First-principles data

Task: estimate the DFT-LDA result for Ba2Bi5As in Cm, monoclinic (remark: doubtful: it includes the strain energy of another functional's geometry).
Answer: energy of mixing from BaAs3 and BaBi3 in the C2/m structure 32.30 meV/atom